Crystal  Space group  Method  Theoretical band gap [eV]
orthorhombic GaZn2O2N  Cmc21  HSE06+D3  2.70